DFT results

Compound	Space group	Theory	Result
triclinic C16H8Br6IS12	#2	r²SCAN+rVV10	Vzz(I) 159 ×10²¹ V/m²; EFG asymmetry parameter η at the I site 0.04; I quadrupolar coupling magnitude 2645 MHz; highest nuclear quadrupole resonance frequency of iodine 793 MHz
monoclinic Pt6Pd2V	#12	r²SCAN	⟨V_Bader⟩(V) 9.5 Å^3; ⟨V_Bader⟩(Pd) 14.5 Å^3; ⟨V_Bader⟩(Pt) 16.0 Å^3
monoclinic PaCu2Ba2Se5	#12	r²SCAN+rVV10	volume 26.0 Å³ per atom
orthorhombic Mo3W4Nb	#47	r²SCAN	C44 160 GPa; C55 114 GPa; C66 118 GPa
Tl2AgUBr8	P2/m	r²SCAN+U shifted to the HSE06 gap	refractive index nb at 589 nm 2.18; n (λ = 589 nm, E at 34° to c) 2.06; n (λ = 589 nm, E at 40° to a) 2.22
CoPt3	P-6m2	r²SCAN	per-atom electron population of the occupied Co(3d) states 7.6; occupied Co 3d band centre relative to EF -3.07 eV; per-atom electron population of the occupied Pt(5d) states 9.0; occupied Pt 5d band centre relative to EF -3.56 eV
tetragonal Zn2Hf2Mg	#127	r²SCAN	D(EF) 0.67 per eV per atom
monoclinic PuK3Br7	#8	r²SCAN+rVV10	conduction-band effective mass along the [101] axis 8.7 mₑ; effective electron mass at 11° to the [10−1] direction 37 mₑ
InSnSe3	P-31m	r²SCAN+rVV10	per-atom electron population of the occupied Se(4p) states 4.4; selenium 4p band centre (filled states only, valence band top at zero) -2.39 eV
Tl3InNp2S6	C2/m	r²SCAN+rVV10	net magnetic moment μ 0.67 μB per atom
trigonal UGaTlBr6	#163	HSE06	computed smallest direct gap 2.27 eV
tetragonal AuRu2La5	#140	r²SCAN	plasma frequency ωp 2.49 eV; rms band velocity at the Fermi level 3.12 ×10⁵ m/s; resistivity–mean free path product (ρλ) 26.9 ×10⁻¹⁶ Ω m²; plasma frequency along the direction where it is lowest 2.43 eV; plasma frequency along the direction where it is highest 2.61 eV; ρλ product along the best axis 25.9 ×10⁻¹⁶ Ω m²
hexagonal GaRhMg2	#194	r²SCAN	abs. cross section per particle volume (small sphere in water, 400–700 nm) 23 μm²/μm³; abs. cross section per particle volume (small sphere in water, 700–1350 nm) 7.4 μm²/μm³
monoclinic CoBe2Br6	#15	r²SCAN+U+rVV10	volume 26.2 Å³ per atom
tetragonal AlCoFe6	#123	r²SCAN	imaginary part of the interband dielectric function at 0.5 eV 66; imaginary part of the interband dielectric function at 0.75 eV 40; imaginary part of the interband dielectric function at 1 eV 37; imaginary part of the interband dielectric function at 1.25 eV 28; imaginary part of the interband dielectric function at 1.5 eV 26; imaginary part of the interband dielectric function at 2 eV 18
monoclinic MoZnF6	#12	r²SCAN+U+rVV10	effective mass of holes in the [10−1] direction 4.2 mₑ; effective mass of holes in the [101] direction 9.4 mₑ
Sr2MnHfO6	P4/mmm	r²SCAN+U	Vzz(Sr) 0.156 ×10²¹ V/m²; EFG asymmetry parameter η at the Sr site 0.00; Sr quadrupolar coupling magnitude 1.15 MHz; highest nuclear quadrupole resonance frequency of strontium 0.192 MHz; Vzz(Mn) -10.7 ×10²¹ V/m²; EFG asymmetry parameter η at the Mn site 0.00
cubic Fe4MgSc	#216	r²SCAN	reflectance (λ = 450 nm) 50 %; reflectance (λ = 550 nm) 52 %; reflectance (λ = 633 nm) 56 %; reflectance (λ = 650 nm) 59 %
monoclinic Au2Ba3As4	#12	r²SCAN+rVV10	per-atom electron population of the occupied As(4p) states 4.2; occupied As 4p band centre relative to EF -2.58 eV
BiScCr2O6	R3	r²SCAN+U	distance between the nearest chromium and oxygen atoms 1.96 Å; distance between the nearest scandium and oxygen atoms 2.13 Å; distance between the nearest bismuth and oxygen atoms 2.31 Å
tetragonal In3AuPt4Sr2	#115	r²SCAN	bulk elastic modulus 93 GPa
triclinic Mo6Fe4Zn3O24	#2	r²SCAN+U	hole mass along an axis tilted 17° from [111] 2.3 mₑ; hole mass along an axis tilted 20° from [1−11] 8.9 mₑ; hole mass along an axis tilted 18° from [11−1] 17 mₑ
monoclinic NiNbZr	#11	r²SCAN	⟨V_Bader⟩(Zr) 15.4 Å^3; ⟨V_Bader⟩(Nb) 16.8 Å^3; ⟨V_Bader⟩(Ni) 19.4 Å^3
trigonal Mn3TlS6	#164	r²SCAN+rVV10	imaginary part of the interband dielectric function at 0.5 eV 20; imaginary part of the interband dielectric function at 0.75 eV 17; imaginary part of the interband dielectric function at 1 eV 15; imaginary part of the interband dielectric function at 1.25 eV 14; imaginary part of the interband dielectric function at 1.5 eV 13; imaginary part of the interband dielectric function at 2 eV 14